Computed values

amorphous multicomponent oxide with In, Ga and Zn cations in a mole ratio of 5:1:3, Zn atom (bonded to 4 O; to 5 O without the defect; 2.96 Å from the defect) at interstitial H (charge -1; as a hydroxyl; nearest metals Zn at 2.6 Å, In at 2.6 Å, Zn at 3.0 Å, In at 3.0 Å and In at 3.2 Å) | LAK on r²SCAN geometries (remark: such values missed their lab check; a learned potential made the glass; it may ionize in a larger cell; metals trap two of the electrons, and in HSE06 such forms are almost never as stable as charge +1; includes a lasting rearrangement of the glass) | zinc-67 quadrupolar coupling C_Q 34.2 MHz
amorphous Ga-Zn oxide (Ga:Zn = 2:1), Zn atom (bonded to 4 O; 3.80 Å from the defect) at an O vacancy (charge 0; the missing O was bonded to 3 Ga; nearest metals Ga at 1.4 Å, Ga at 1.6 Å, Ga at 2.3 Å, Zn at 3.2 Å and Ga at 3.3 Å) | r²SCAN (remark: such values missed their lab check; a learned potential made the glass) | zinc-67 quadrupolar coupling C_Q 31.4 MHz | asymmetry parameter η of the electric field gradient tensor 0.28
amorphous In-Ga-Zn oxide (In:Ga:Zn = 1:1:2), Zn atom (bonded to 4 O; 1.75 Å from the defect) at an O vacancy (charge +2; the missing O was bonded to 1 In, 1 Ga and 2 Zn; nearest metals Zn at 1.7 Å, In at 2.3 Å, Ga at 2.5 Å, Zn at 3.1 Å and Zn at 3.3 Å) | LAK on r²SCAN geometries (remark: such values missed their lab check; a learned potential made the glass; includes a lasting rearrangement of the glass; the sign means little, as η is near 1) | zinc-67 quadrupolar coupling C_Q -19.1 MHz
amorphous multicomponent oxide with In, Ga and Zn cations in a mole ratio of 2:1:2, Zn atom (bonded to 3 O; to 4 O without the defect; 2.58 Å from the defect) at an O vacancy (charge 0; the missing O was bonded to 2 In and 2 Zn; nearest metals In at 2.0 Å, In at 2.2 Å, Zn at 2.6 Å, Zn at 3.1 Å and In at 3.7 Å) | r²SCAN (remark: such values missed their lab check; a learned potential made the glass; it may ionize in a larger cell; the sign means little, as η is near 1) | zinc-67 quadrupolar coupling C_Q -44.4 MHz | asymmetry parameter η of the electric field gradient tensor 0.98
amorphous In-Zn oxide (In:Zn = 1:3), Zn atom (bonded to 4 O; 3.94 Å from the defect) at an O vacancy (charge 0; the missing O was bonded to 3 In and 1 Zn; nearest metals In at 2.0 Å, In at 2.0 Å, In at 2.7 Å, Zn at 2.7 Å and Zn at 2.9 Å) | HSE06 on r²SCAN geometries (remark: such values missed their lab check; a learned potential made the glass; it may ionize in a larger cell) | zinc-67 quadrupolar coupling C_Q -12.1 MHz
amorphous multicomponent oxide with In, Ga and Zn cations in a mole ratio of 4:2:3, Zn atom (bonded to 3 O; to 4 O without the defect; 1.92 Å from the defect) at an O vacancy (charge 0; the missing O was bonded to 1 In, 1 Ga and 2 Zn; nearest metals Ga at 1.7 Å, Zn at 1.9 Å, Zn at 2.0 Å, In at 2.9 Å and Ga at 3.2 Å) | HSE06 on r²SCAN geometries (remark: such values missed their lab check; a learned potential made the glass) | zinc-67 quadrupolar coupling C_Q 27.8 MHz
amorphous phase of InGaZnO4 (3 K/ps quench), Zn atom (bonded to 4 O; 3.28 Å from the defect) at interstitial H (charge +1; as a hydroxyl; nearest metals Ga at 2.3 Å, Ga at 2.6 Å, In at 2.8 Å, In at 3.1 Å and In at 3.1 Å) | HSE06 on r²SCAN geometries (remark: such values missed their lab check; a learned potential made the glass) | zinc-67 quadrupolar coupling C_Q 29.9 MHz
amorphous In-Ga-Zn oxide (In:Ga:Zn = 2:1:3), Zn atom (bonded to 4 O; 2.11 Å from the defect) at an O vacancy (charge +2; the missing O was bonded to 2 In and 1 Zn; nearest metals Zn at 2.1 Å, In at 2.2 Å, In at 2.3 Å, In at 3.3 Å and Zn at 3.5 Å) | HSE06 on r²SCAN geometries (remark: such values missed their lab check; a learned potential made the glass) | zinc-67 quadrupolar coupling C_Q 42.8 MHz
amorphous multicomponent oxide with In, Ga and Zn cations in a mole ratio of 1:1:4, Zn atom (bonded to 4 O; 3.67 Å from the defect) at an O vacancy holding one H (charge -1; as H on metal; the missing O was bonded to 2 Ga and 1 Zn; nearest metals Ga at 1.8 Å, Zn at 1.9 Å, Ga at 2.7 Å, Ga at 3.1 Å and Ga at 3.4 Å) | LAK on r²SCAN geometries (remark: such values missed their lab check; a learned potential made the glass; it may ionize in a larger cell; metals trap two of the electrons, and in HSE06 such forms are almost never as stable as charge +1) | zinc-67 quadrupolar coupling C_Q -18.2 MHz
amorphous multicomponent oxide with In, Ga and Zn cations in a mole ratio of 5:1:6, Zn atom (bonded to 4 O; 3.44 Å from the defect) at an O vacancy (charge +2; the missing O was bonded to 2 In and 1 Ga; nearest metals In at 2.2 Å, Ga at 2.5 Å, Zn at 3.2 Å, Zn at 3.3 Å and In at 3.3 Å) | HSE06 on r²SCAN geometries (remark: such values missed their lab check; a learned potential made the glass; includes a lasting rearrangement of the glass) | zinc-67 quadrupolar coupling C_Q -20.8 MHz
amorphous multicomponent oxide with In, Ga and Zn cations in a mole ratio of 1:2:1, Zn atom (bonded to 4 O; 3.03 Å from the defect) at an O vacancy holding one H (charge +1; as H on metal; the missing O was bonded to 3 In and 1 Ga; nearest metals In at 1.9 Å, In at 2.5 Å, In at 2.6 Å, Ga at 2.7 Å and Zn at 3.0 Å) | r²SCAN (remark: such values missed their lab check; a learned potential made the glass; includes a lasting rearrangement of the glass) | zinc-67 quadrupolar coupling C_Q 14.9 MHz | asymmetry parameter η of the electric field gradient tensor 0.88
amorphous In-Zn oxide (In:Zn = 1:1), Zn atom (bonded to 5 O at 1.91 to 2.50 Å), defect-free, quenched sample 4 | r²SCAN with semicore states (remark: such values missed their lab check; a learned potential made the glass) | zinc-67 quadrupolar coupling C_Q -26.2 MHz
amorphous In-Ga-Zn oxide (In:Ga:Zn = 3:1:2), Zn atom (bonded to 4 O; 3.78 Å from the defect) at interstitial H (charge +1; as a hydroxyl; nearest metals Zn at 2.5 Å, In at 2.7 Å, Ga at 2.8 Å, Ga at 3.0 Å and In at 3.1 Å) | HSE06 on r²SCAN geometries (remark: such values missed their lab check; a learned potential made the glass; the structure isn't a minimum in HSE06; the sign means little, as η is near 1) | zinc-67 quadrupolar coupling C_Q -19.1 MHz
amorphous In-Ga-Zn oxide (In:Ga:Zn = 2:1:1), Zn atom (bonded to 4 O at 1.90 to 2.11 Å), defect-free, quenched sample 7 | HSE06 on r²SCAN geometries (remark: such values missed their lab check; a learned potential made the glass) | zinc-67 quadrupolar coupling C_Q 30.8 MHz
amorphous multicomponent oxide with In, Ga and Zn cations in a mole ratio of 2:2:1, Zn atom (bonded to 5 O; 2.79 Å from the defect) at interstitial H (charge +1; as a hydroxyl; nearest metals Zn at 2.4 Å, In at 2.6 Å, In at 2.7 Å, Zn at 2.8 Å and Ga at 2.9 Å) | HSE06 on r²SCAN geometries (remark: such values missed their lab check; a learned potential made the glass) | zinc-67 quadrupolar coupling C_Q -14.5 MHz
amorphous multicomponent oxide with In, Ga and Zn cations in a mole ratio of 1:3:6, Zn atom (bonded to 5 O; to 4 O without the defect; 2.52 Å from the defect) at interstitial H (charge -1; as a hydroxyl; nearest metals Ga at 2.3 Å, Zn at 2.4 Å, Zn at 2.5 Å, Zn at 2.6 Å and Zn at 2.6 Å) | r²SCAN (remark: such values missed their lab check; a learned potential made the glass; metals trap two of the electrons, and in HSE06 such forms are almost never as stable as charge +1; includes a lasting rearrangement of the glass) | zinc-67 quadrupolar coupling C_Q 12.6 MHz | asymmetry parameter η of the electric field gradient tensor 0.14
amorphous multicomponent oxide with In, Ga and Zn cations in a mole ratio of 1:3:2, Zn atom (bonded to 4 O; 2.52 Å from the defect) at interstitial H (charge +1; as a hydroxyl; nearest metals Zn at 2.4 Å, Zn at 2.5 Å, Ga at 2.6 Å, Zn at 2.7 Å and In at 2.7 Å) | r²SCAN (remark: such values missed their lab check; a learned potential made the glass) | zinc-67 quadrupolar coupling C_Q 23.7 MHz | asymmetry parameter η of the electric field gradient tensor 0.42
amorphous gallium-zinc oxide (1:5 Ga:Zn), Zn atom (bonded to 4 O at 1.93 to 2.22 Å), melt-quench model no. 2, without defects | LAK on r²SCAN geometries (remark: such values missed their lab check; a learned potential made the glass) | zinc-67 quadrupolar coupling C_Q 25.1 MHz
amorphous gallium-zinc oxide (1:1 Ga:Zn), Zn atom (bonded to 5 O; to 4 O without the defect; 2.49 Å from the defect) at interstitial H (charge +1; as a hydroxyl; nearest metals Ga at 2.2 Å, Zn at 2.4 Å, Zn at 2.5 Å, Zn at 2.6 Å and Ga at 2.7 Å) | HSE06 on r²SCAN geometries (remark: such values missed their lab check; a learned potential made the glass) | zinc-67 quadrupolar coupling C_Q -23.0 MHz
amorphous indium-zinc oxide (1:5 In:Zn), Zn atom (bonded to 3 O; to 4 O without the defect; 3.06 Å from the defect) at an O vacancy holding one H (charge -1; as H on metal; the missing O was bonded to 1 In and 3 Zn; nearest metals Zn at 1.8 Å, Zn at 2.2 Å, In at 2.3 Å, Zn at 2.5 Å and Zn at 3.1 Å) | HSE06 on r²SCAN geometries (remark: such values missed their lab check; a learned potential made the glass; it may ionize in a larger cell; metals trap two of the electrons, and in HSE06 such forms are almost never as stable as charge +1) | zinc-67 quadrupolar coupling C_Q 44.2 MHz